Computed values

trigonal As2 Ga3 In1 P2 [P3m1, No. 156], at 1 GPa / vdW-DF2 / lowest optical phonon at the zone centre (negative if imaginary): 41.70 cm⁻¹
orthorhombic Fe1 Ga12 Ru3 [Amm2, No. 38], +2.4% biaxial strain in the (001) plane / PET-MAD-S 1.6 (machine-learned potential) / lowest optical phonon at the zone centre (negative if imaginary): 56.99 cm⁻¹
As4Se5 [P21/m], at 3 GPa / MACE-MPA-0+D3(BJ) (machine-learned potential) / lowest optical phonon at the zone centre (negative if imaginary): 13.66 cm⁻¹
La2Ag3Cu [Cm] / PBEsol / lowest optical phonon at the zone centre (negative if imaginary): 53.41 cm⁻¹ / electron-phonon coupling constant λ: 0.532 / electrons' mean free path at 300 K: 3.860 nm